Simulation summary

| Formula | Symmetry | System | Theory | Remark | Voronoi spin population of the atom [electrons] |
|---|---|---|---|---|---|
| cubic Y$_2$O$_3$ | #206 | F substituting for O next to an Y vacancy defect, charge -1, spin 1/2, on the Y site with 6 O at a mean 2.28 Å, about C1 symmetry, nucleus: Y with 6 O at 2.23 to 2.32 Å, 2.3 Å from the atom with the most spin | DD-PBE0 on HSE06 geometries | this charge is never the stable one | -0.006 |